Calculated properties

[PBEsol] Ru (elemental ruthenium), H interstitial migration, path: the lowest for long-range travel along one line (remark: this method missed its lab check): volume of migration, defined as +∂Em/∂p = 1.0 Å³, ∂Em/∂ε_biax in the (001) plane, tensile strain positive = -79 meV/%, slope of the hopping barrier versus tensile strain for uniaxial loading along [100] = -29 meV/%
[r2SCAN] C54 TiSi2 [Fddd], Ta migration by the vacancy mechanism, path: the lowest for long-range travel, on Ti's site, paired with a vacancy of Ti (remark: a rival form or path lies close; not checked against measurements): volume of migration, defined as +∂Em/∂p = 9.9 Å³, ∂Em/∂ε_biax in the (001) plane, tensile strain positive = -133 meV/%, slope of the hopping barrier versus tensile strain for uniaxial loading along [100] = -28 meV/%
[r2SCAN] alpha-titanium [P6₃/mmc], Ti-vacancy-assisted migration of Ti-site Sn, path: the lowest for long-range travel within one plane (remark: a rival form or path lies close; the same calculation in PBEsol missed its lab check): volume of migration, defined as +∂Em/∂p = -0.5 Å³, ∂Em/∂ε_biax in the (001) plane, tensile strain positive = 3 meV/%, lower limit over orientations of the slope of hopping barrier versus tensile strain, uniaxial loading along [100] = -39 meV/%, maximum strain derivative of the migration barrier over orientations, uniaxial stress along [100] (tensile strain positive) = 78 meV/%
[PBEsol] beta-gallium sesquioxide [C2/m], Ga-vacancy-assisted migration of Ga-site Be, path: the lowest for long-range travel along one line, charge -4 (remark: the pair may not be bound; a rival form or path lies close; not checked against measurements): volume of migration, defined as +∂Em/∂p = 1.4 Å³, ∂Em/∂ε_biax in the (001) plane, tensile strain positive = 61 meV/%, slope of the hopping barrier versus tensile strain for uniaxial loading along [100] = 54 meV/%